DFT results

Li3Sr3Ag (space group Imm2) by r2SCAN -> enthalpy of formation -0.1 eV/atom
Ce2ZrO6 (space group P-3m1) by r2SCAN+rVV10 -> total magnetic moment per atom 0.0 μB per atom
YTa7O19 (yttrium heptatantalate) (space group P-6c2) by r2SCAN with independent particles and HSE06's gap, at 589 nm -> birefringence Δn at 589 nm for a photon energy below the direct gap 0.070, refractive index at 589 nm (for photon energies below the direct gap) 2.20
Ag2HgSnTe2S2 (space group C2) by G0W0@r2SCAN -> onset energy of fast electron-initiated impact ionization (G0W0) 4.87 eV, calculated G₀W₀ QP energy gap taken as input to the ionization rates 0.49 eV, hole energy at the onset of rapid impact ionization from G₀W₀ 3.6 eV, electron lifetime τ(Ec + 15 eV) from G_0W_0 0.56 fs
ScRu4Ga3 (space group Pmmm) by r2SCAN (remark: the magnetic order is undecided) -> largest atom-resolved magnetic moment 0.54 Bohr magnetons, magnetization 0.11 T, Fermi-level spin polarization magnitude 31 %, E(lowest non-FM order) − E(FM) 4 meV per magnetic atom
CsTmHgS3 (space group Cmcm) by r2SCAN+rVV10 -> largest principal value of the r2SCAN BTE lattice thermal conductivity tensor at 300 K 2.02 W/m-K
ScBe3As3 (space group R-3) by HSE06 -> calculated bandgap energy 0.5 eV
Sc3SnO (space group P4/mbm) by r2SCAN -> cell volume per atom 18 Å^3/atom
Al2Ge2O7 (space group C2/c), compare: mixture by PBEsol -> DFT energy gap at the PBEsol level 3.53 eV
kesterite-type copper zinc silicon sulfide by r2SCANh -> calculated bandgap energy 2.9 eV [experiment: Cu2ZnSiS4 (wurtz-stannite, Pmn21): band gap = 2.97 eV (300 K, indirect)]
Heusler Au2TiIn by PBEsol -> crystal density 13.09 g/cm³, decomposition energy (negative if stable) 61 meV per atom, electronic density of states at the Fermi level N(EF) 0.51 per eV per atom
InSiSe3 (space group P-31m) by r2SCAN+rVV10 -> a-axis lattice thermal conductivity at 300 K (r2SCAN, phonon BTE) 4.27 W/m-K, b-axis κl at T = 300 K obtained by solving the BTE with the r²SCAN functional 4.27 W/m-K, κL along c at 300 K (r2SCAN-BTE) 1.53 W/m-K, phonon mean free path at 50% cumulative lattice thermal conductivity at 300 K (BTE, r2SCAN) 53.9 nm, isotopically pure average lattice thermal conductivity at 300 K (r2SCAN, BTE) 3.39 W/m-K, 4ph scattering rate Γ_4ph normalised by the total rate for heat-carrying modes at 300 K (BTE with r2SCAN force constants) 5.5 %
HfSiAs (space group P4/nmm) by r2SCAN -> crystal density 8.82 g/cm³, decomposition energy (negative if stable) 23 meV per atom, electronic density of states at the Fermi level N(EF) 0.30 per eV per atom
NiAuGe2 (space group P-3m1) by r2SCAN -> total magnetic moment per atom 0.0 μB per atom
RbNaCd3O4 (space group Cm), (001) surface by r2SCAN -> surface formation energy 0.6 J m-2
Y3Ge7 (space group Cmmm) by r2SCAN -> spectral bandwidth of optical hyperbolicity 0.00 eV, CIELAB chroma C*ab 6, color coordinate L* 83, CIELAB red–green component 0.00, b* 6, minimum plasma energy over polarizations 2.73 eV
Fe2WO6 (space group P42/mnm) by r2SCAN+U -> enthalpy of formation -1.9 eV/atom
InSe2 (space group P21/c) by r2SCAN+rVV10 -> B0 32 GPa
InAlO3 (space group P63/mmc) by HSE06 -> calculated smallest direct gap 4.44 eV, crystal density 5.83 g/cm³, decomposition energy (negative if stable) 36 meV per atom
Ba2YInSe5 (space group Cmc21) by r2SCAN, of the electrons alone, at long wavelengths -> birefringence δ 0.091, refractive index n 2.470
KCuO2 (space group Cmcm) by r2SCAN+U -> crystal density 3.24 g/cm³, decomposition energy (negative if stable) -39 meV per atom
ordered CaHg0.5Cd0.5Se2 (space group I-42m) by r2SCAN -> ε∞ (r2SCAN) 5.39
BiAsTeSe2 (space group R3m) by r2SCAN+rVV10 -> cell volume per atom 28 Å^3/atom
Ti3Mo2 (space group I4/mmm) by r2SCAN+rVV10 -> crystal density 6.94 g/cm³, decomposition energy (negative if stable) 77 meV per atom, cohesive energy 5.37 eV/atom, electronic density of states at the Fermi level N(EF) 1.43 per eV per atom